| Compound | Space group | Case | Functional | a_iso(¹¹B) [MHz] | ¹¹B anisotropic hyperfine constant b (A∥ = a + 2b) [MHz] | Boron-11 quadrupole coupling constant (QCC) [MHz] | Atomic spin population (Voronoi partitioning) [electrons] |
|---|---|---|---|---|---|---|---|
| h-BN | P6₃/mmc, hexagonal | B_N-Al_B pair, at the measured lattice, charge +3, spin 1/2, about Cs symmetry, nucleus: B with 3 N at 1.56 to 1.57 Å and 1 Al at 2.13 Å, part of the defect and with the most spin | PBEsol on HSE06 geometries | 116 | 29.8 | -0.34 | 0.429 |